DFT results

When CsCl-type CsH (Pm-3m, cubic) is calculated with PBEsol, the theoretical energy gap is 2.4 eV. In experiments on CsH (Fm-3m), the band gap is 4.4 eV (at zero pressure).